First-principles data

1. aluminum nitride, point defect N(Al), in its lowest form at each charge: HSE06 (remark: not checked against measurements) relaxation volume of the defect with charge +2, electron chemical potential at the VBM -10.5 Å³, relaxation volume for q = +2, E_F at the CBM 3.5 Å³, dΔE_f/dε for (001) in-plane biaxial strain (positive in tension), q = +2, ε_F = 0 at the VBM 402 meV/%, ∂E_form/∂ε for [100] uniaxial loading with free lateral relaxation, tensile strain positive, charge +2, Fermi energy at the VBM 143 meV/%